First-principles data

## rutile TiO₂, substitutional silver on the titanium site (Ag(Ti)), charge -2, spin 1/2, about C2h symmetry, nucleus: Ti with 6 O at 1.87 to 2.05 Å, 3.49 Å from the atom with the most spin, mean of 2 alike
HSE results
remark: hardly checked against measurements for such a metal
⁴⁷Ti principal hyperfine coupling constant (smallest in magnitude): -0.04 MHz
principal value of A(⁴⁷Ti) with the second-largest magnitude: 0.57 MHz
largest-magnitude principal value of the ⁴⁷Ti hyperfine tensor: -0.91 MHz
core spin-polarisation contribution to the ⁴⁷Ti Fermi contact term: 0.61 MHz